First-principles data

ordered AlSb0.5P0.5 in I-42d
functional: r2SCAN+rVV10
distance to the next valence band: 0.03 eV

InAsSe3S in P1
functional: r2SCAN+rVV10
distance to the next valence band: 0.27 eV